hydroxylated α-Al2O3(0001), with 15.3 bridging OH per nm², reaction O-H* + ZrCl4 → O-ZrCl3* + HCl (first ligand exchange), 1.37 nm² cell
functional: rev-vdW-DF2//r2SCAN+rVV10
remark: not checked against measurements; other bonds change too
reaction energy from separated reactants to separated products: -1.51 eV
reaction energy ΔE, separated reactants → adsorbed products (before desorption): -2.16 eV
desorption energy of the gas-phase product: 0.66 eV

bare TiN(100), reaction RuO4 → RuO4* (between the inhibitors) at a full inhibitor layer of benzotriazole (bound by benzotriazole → C6H4N3* + ½ H2; 5.0 per nm²), less one molecule per cell,, 1.78 nm² cell
functional: r2SCAN+rVV10
remark: not checked against measurements
reaction energy to the adsorbed products, relative to the separated reactants: -5.74 eV

bare AlN(10-10), reaction Ga (adatom) + Al (top layer) → Ga (top layer) + Al (adatom) (an adatom's exchange into the top layer), 1.23 nm² slab cell
functional: HSE06-D3(BJ)//r2SCAN+rVV10
remark: not checked against measurements
energy of the products relative to the reactants: 1.79 eV
ΔEr to the product at the lowest-energy site found: 1.55 eV

bare amorphous HfO2 surface, etch step *OH + *OH → *O + H2O(g) (H2O forming from OH and a neighbouring OH; once the site has reacted with 2 HCl), lateral cell area of 1.19 nm²
functional: HSE06-D3(BJ)//r2SCAN+rVV10
remark: not checked against measurements; one patch of a glass that a learned potential made; other bonds change too; the initial surface may have a lower form
ΔE to separated products, best site found: 1.25 eV

O2* → 2 O* on EtCp-precovered Ru(0001) (1.9 EtCp/nm²), simulation cell of 1.59 nm² in the surface plane
functional: RPBE//rev-vdW-DF2
remark: not checked against measurements; an adsorbed state may be short-lived
ΔE of reaction with adsorbates at infinite separation: -2.66 eV

the reaction COOH* → CO* + OH* on Mo(110)
functional: r2SCAN+rVV10//rev-vdW-DF2
remark: not checked against measurements
ΔE of reaction with adsorbates at infinite separation: -1.26 eV

the reaction SiF2I* → SiFI* + F* on Si-terminated MnP-type RhSi(011) (axes b < a < c)
functional: optB88-vdW//rev-vdW-DF2
remark: not checked against measurements
ΔE of reaction with adsorbates at infinite separation: -0.37 eV

bare Ir(111), reaction OMe* + H* → MeOH (ligand's removal by adsorbed hydrogen; following MeOH → OMe* + H*), 1.02 nm² cell
functional: rev-vdW-DF2//r2SCAN+rVV10
remark: not checked against measurements
ΔE_rxn (separated products): 0.30 eV
energy of reaction to the adsorbed products (desorption not included): -0.35 eV
desorption energy of the gas-phase product: 0.65 eV

reaction Mo((CH3)3CN)2(N(CH3)2)(NH2)* → Mo((CH3)3CN)2(N(CH3)2)* + NH2* on Mo/N-terminated β-Mo2N(001)
functional: r2SCAN+rVV10//rev-vdW-DF2
remark: this method puts whole depositions too far uphill; the program warned about an electronic state
ΔE of reaction with adsorbates at infinite separation: 0.63 eV

amorphous Si3N4 with 4.3 NH2 and 4.3 NH per nm², reaction Zr(NMe2)4 → ZrC8H24N4* (in which the surface's N-Si bond parts; Zr(NMe2)4 = tetrakis(dimethylamido)zirconium), 1.16 nm² cell
functional: rev-vdW-DF2//r2SCAN+rVV10
remark: not checked against measurements; its edge-sharing tetrahedra may be unusually reactive; one patch of a glass that a learned potential made; other bonds change too; the slab has a lower form
reaction energy to the adsorbed products relative to the separated reactants (annealed surface): -1.78 eV

loss of one H atom from adsorbed SiH2CH3 to the surface, forming SiHCH3* and H*, on Si-terminated TiSi2 (C54) (111)
functional: r2SCAN+rVV10//rev-vdW-DF2
remark: not checked against measurements
ΔE of reaction with adsorbates at infinite separation: -0.19 eV

amorphous SiO2 surface with an OH density of 4.1 nm⁻², reaction O-H* + Ru(cymene)(chd) → O-Ru(chd)(cymene·H)* (Ru(cymene)(chd) = (1,3-cyclohexadiene)(p-cymene)ruthenium), lateral cell area: 1.45 nm²
functional: ωB97M-V//r2SCAN+rVV10
remark: not checked against measurements; one patch of a glass that a learned potential made; the reference surface relaxed to a lower form; the slab has a lower form
reaction energy to the adsorbed products relative to the separated reactants (annealed surface): -0.93 eV

clean (110) surface of tungsten, reaction SiMe3(NHSiMe3) → C6H18NSi2* + H* (by C-H scission; SiMe3(NHSiMe3) = hexamethyldisilazane), lateral cell area: 1.13 nm²
functional: r2SCAN+rVV10
remark: not checked against measurements
reaction energy to the adsorbed products, relative to the separated reactants: -2.54 eV

dissociation of adsorbed BHCl into adsorbed BCl and H on Co(0001)
functional: rev-vdW-DF2
remark: not checked against measurements
ΔE of reaction with adsorbates at infinite separation: -0.24 eV

amorphous TiO2 surface with an OH density of 4.1 nm⁻², reaction OH* + EtOH → OEt* + H2O (EtOH = ethanol), lateral cell area: 1.46 nm²
functional: HSE06-D3(BJ)//r2SCAN+rVV10
remark: not checked against measurements; one patch of a glass that a learned potential made
reaction energy to the adsorbed products, relative to the separated reactants: -0.57 eV
reaction energy from the separated reactants to the separated products: 0.11 eV
E_des of the gaseous product: 0.68 eV

the reaction SiClOC(CH3)(CHC(CH3)(O))* → acac* + SiCl* on Sc/Si-terminated ScSi(010) (axes c < a < b), acac: acetylacetonate
functional: RPBE//rev-vdW-DF2
remark: not checked against measurements; the program warned about an electronic state; a bond is so stretched that an adsorbate may be little more than its pieces
ΔE of reaction with adsorbates at infinite separation: -0.79 eV

Si(100)-(2×1) passivated with one H per dimer atom (two per dimer), etch step H(g) → H (on the site's own Si), with the surface's Ge-Si parted (the first reaction of H• near the Si-Si back bond of (*Ge)(*Si)(*SiH)SiH; Ge in place of one of the site's Si neighbours), lateral cell area of 1.18 nm²
functional: HSE06-D3(BJ)//r2SCAN+rVV10 with a ωB97M-V cluster correction
remark: not checked against measurements
reaction energy from the separated reactants to the product: -1.14 eV

clean (111) surface of copper, reaction BuNH2 → C4H10N* + H* (by N-H scission; BuNH2 = butylamine), lateral cell area: 0.88 nm²
functional: rev-vdW-DF2//r2SCAN+rVV10
remark: not checked against measurements
reaction energy to the adsorbed products relative to the separated reactants (annealed surface): -0.36 eV

dissociation of adsorbed CHCHCHCCHCHC into adsorbed CCHCHCCHCHC and H on Rh(211)
functional: RPBE//rev-vdW-DF2
remark: not checked against measurements
ΔE of reaction with adsorbates at infinite separation: -0.56 eV

Ta(CH3)3Cl2* dissociation into Ta(CH3)2Cl2* + CH3* on the nitrogen-terminated (10-11) surface of ε-TaN
functional: optB88-vdW//rev-vdW-DF2
remark: this method puts whole depositions too far uphill
ΔE of reaction with adsorbates at infinite separation: -1.08 eV

AlF2I* → AlFI* + F* step on the Al-terminated γ-TiAl(110) slab
functional: rev-vdW-DF2
remark: this method puts whole depositions too far uphill
ΔE of reaction with adsorbates at infinite separation: 0.41 eV

Si0.5Ge0.5(100)-(2×1) with one Cl per dimer atom, etch step (*Ge)(*Si)SiCl2 → the surface without it + SiCl2(g) (SiCl2 leaving; once the site has reacted with 1 HCl), lateral cell area of 1.22 nm²
functional: RPBE//r2SCAN+rVV10
remark: r2SCAN+rVV10 missed its lab check on desorption; includes the strain of a crowded layer; one random arrangement of the alloy
reaction energy including product desorption: 1.13 eV

Ge(100)-(2×1) passivated with one Cl per dimer atom (two per dimer), etch step (*Ge)GeCl3 → *GeCl + GeCl2(g) (GeCl2 leaving; once the site has reacted with 2 Cl2), lateral cell area of 1.28 nm²
functional: rev-vdW-DF2//r2SCAN+rVV10
remark: r2SCAN+rVV10 missed its lab check on desorption; includes the strain of a crowded layer
reaction energy including product desorption: 0.03 eV
desorption energy of the volatile product: 0.26 eV

Ti(C2H4)I3(a) → TiI3(a) + C2H4(a) at the Al-terminated Al3Ti(110) surface
functional: r2SCAN+rVV10//rev-vdW-DF2
remark: this method puts whole depositions too far uphill; may include the slab's own magnetism
ΔE of reaction with adsorbates at infinite separation: 0.27 eV